r²SCAN+rVV10 predicts that BCl3 adsorbed on the (0001) face of β-Si3N4 carrying 6.0 × 10¹⁴ cm⁻² NH2 and 6.0 × 10¹⁴ cm⁻² NH (not dissociated, surface concentration 0.67E14 cm-2) has a deformation energy of the surface of 0.70 eV, a deformation energy of the adsorbate of 1.55 eV, an interaction energy of the deformed adsorbate and surface of -3.92 eV, a nonlocal dispersion term of the adsorption energy of -0.34 eV, a zero-point energy change on adsorption of 0.03 eV and a highest harmonic wavenumber of the adsorbate of 989 cm-1.
r²SCAN+rVV10 predicts that HfCl4 adsorbed on clean (110) surface of tungsten (surface cell area 1.13 nm²) has a change in the cell's dipole moment on adsorption (positive if its positive end points outward) of -0.13 e Å, a change in work function on adsorption of 0.20 eV, a zero-point correction to the adsorption energy of 0.02 eV and a harmonic entropy of adsorption (250 °C, 1 bar) of -182 J/(mol K).